Crystal	Space group	Case	Functional	Remark	Result	experiment
W₂P₃	P6̄m2	-	optPBE-vdW	-	volume 16.1 Å³ per atom	-
Lu3ScIn4	I4/mmm	-	PET-MAD-S 1.6 (machine-learned potential)	-	formation energy -0.51 eV per atom	-
HfCuSi2	P4/nmm	+1.2% biaxial strain in the (001) plane	DFT-r2SCAN	-	density of states within about 0.2 eV of the Fermi level 0.393 states/eV per atom; energy relative to the unstrained cell 3.326 meV/atom; mean in-plane stress, positive in tension 2.817 GPa	-
In₅As₄Sb	R3m	-	optB86b-vdW	-	volume 30.3 Å³ per atom	-
H₄MgCdO₄	P1	-	MACE-MPA-0 (machine-learned potential)	-	bulk modulus 64 GPa	-
NbTaSi₃C₅	P3m1	6 GPa	DFT-PBEsol	-	phonon-limited resistivity at 300 K 145.6 μΩ cm	-
cubic V₂Hf	-	constrained to the TaV₂ lattice	PET-OMat-S (machine-learned potential)	without LO-TO splitting	highest zone-center phonon 318 cm⁻¹	-
In₂Mg	Cmmm	-	DFT-PBEsol	-	volume 23.9 Å³ per atom	-
MoSTe	C2/m	-	rVV10	-	volume 22.5 Å³ per atom	-
HfZn₂O₄	Cmmm	-	PBE0	-	volume 11.9 Å³ per atom	-
15R-carborundum	-	(112̄0) biaxial strain, ε = -0.8%	DFT-HSE06	-	calculated band gap 2.77 eV	unstrained SiC (15R, R3m): band gap 3.0 eV (indirect)
SnHgCu₂TeSe₃	Cm	-	DFT-r2SCAN	-	lattice constant a 8.440 Å; lattice constant b 8.429 Å; lattice constant c 7.186 Å; density 6.467 g/cm³; mean distance to the nearest neighbour 2.496 Å; β of the conventional cell 125.5 °	-
SnAgBaNaTe₂S₂	C2	-	DFT-r2SCAN	-	mean electronic relative permittivity 6.092; long-wavelength refractive index (mean over directions) 2.468	-
GaPtSrBa	R3m	2 GPa	DFT-HSE06	-	density of states within about 0.2 eV of the Fermi level 0.791 states/eV per atom; mean Fermi velocity 4.014 10⁵ m/s	-
Al₂Ag₃La	P6/mmm	-	r2SCAN-L	-	calculated band gap 0.00 eV	-
Au₂CdGeS₂Se₂	C2	-	DFT-PBEsol	doubtful	mean electronic relative permittivity 8.118; long-wavelength refractive index (mean over directions) 2.849	-
Pt₂Ti₂Sr	I4/mmm	-	PET-OMat-S (machine-learned potential)	without LO-TO splitting	highest zone-center phonon 274 cm⁻¹	-
AlAg₂Ca₂	Immm	-	DFT-r2SCAN	-	density of states within about 0.2 eV of the Fermi level 0.414 states/eV per atom	-
LaLuO3	Pnma	-	DFT-r2SCAN	-	lowest optical phonon at the zone centre (negative if imaginary) 75.67 cm⁻¹	-
BaIrNiZn	R3m	-	DFT-PBEsol	without LO-TO splitting	highest zone-center phonon 243 cm⁻¹	-
Zn₃BeSTe₃	R3m	-	DFT-PBEsol	-	calculated smallest direct gap 1.396 eV	-
La2Zn2GeSn	P-6m2	-	WC	-	density of states within about 0.2 eV of the Fermi level 0.766 states/eV per atom	-
Cr₄MnCaSe₈	F4̄3m	-	mBEEF	-	largest spin moment on one atom 4.422 μB	-
anatase hafnium dioxide	-	6 GPa	DFT-r2SCAN	-	change in volume -2.843 %	-
AlGa₂B₂N₅	Imm2	2 GPa	r2SCAN+rVV10	without LO-TO splitting	highest zone-center phonon 1019 cm⁻¹	-
Al₂BAs₃	I4̄m2	8 GPa	DFT-HSE06	-	calculated smallest direct gap 1.635 eV	-
Cs2HgTe2	I4/mmm	-	GW (G0W0@PBEsol)	-	onset of strong absorption (10 per μm) 4.078 eV; reflectance at 589 nm 10.57 %; refractive index at 589 nm 1.963; extinction coefficient at 589 nm 0.000; refractive index at 193 nm 1.405; extinction coefficient at 193 nm 0.786	-
Co₆AlP₄	P6̄m2	-	PET-OMat-S (machine-learned potential)	-	elastic constant C44 65.30 GPa; Poisson's ratio (Hill average) 0.331; longitudinal speed of sound in a polycrystal 6.769 km/s; transverse speed of sound in a polycrystal 3.401 km/s; elastic Debye temperature 507.3 K	-
MoRh2Pt	Cmmm	-	DFT-HSE06	-	density of states within about 0.4 eV of the Fermi level 0.904 states/eV per atom	-
Pb5Se3Te2	Immm	-	PET-OMat-S (machine-learned potential)	-	formation energy -0.49 eV per atom	-
MoWTa₂	P4/mmm	-	LAK	-	formation energy -0.13 eV per atom	-
InTe	Fm-3m	-1% uniaxial strain along [111]	DFT-r2SCAN	-	density of states within about 0.2 eV of the Fermi level 0.478 states/eV per atom; mean Fermi velocity 9.501 10⁵ m/s; energy relative to the unstrained cell 0.423 meV/atom; uniaxial stress, positive in tension -0.426 GPa	-